DFT results

one HCl molecule on free-standing monolayer h-BN with a ten-atom hole (two fused rings) whose 8 rim atoms each carry one H, the relaxed defect's two sides differ, and one is called the upper by r²SCAN+rVV10 (remark: r2SCAN+rVV10 missed its lab check on the few such cases measured) => ΔE$_{TS}$ for permeation (vs. free gas) 0.187 eV, adsorption energy (in its physisorption well on the upper side, negative if bound) -0.240 eV, adsorption energy (in its physisorption well on the way out below, negative if bound) -0.242 eV, barrier to pass through the sheet from its physisorption well on the upper side 0.43 eV
one molecule of H$_{2}$ on freestanding holey graphene with one carbon hexagon removed and the 6 C atoms bordering the hole exchanged for N by rev-vdW-DF2 on r²SCAN+rVV10 geometries (remark: r2SCAN+rVV10 missed its lab check on the few such cases measured; one such state, which may not be the lowest) => energy relative to the free gas (dissociated and chemisorbed) -1.74 eV